crystal, space group, method, theoretical energy band gap [eV], experimental value
hexagonal CsBr, "P63/mmc, #194", DSH, 7.63, CsBr (Pm-3m): band gap 7.3 eV